Simulation summary

Q: What does DFT (r2SCAN) give for Zr5Ti3O4 (Cm)?
A: The avg. distance from Ti to its 3 NNs is 2.213 Å and the avg. distance from Zr to its 3 NNs is 2.289 Å.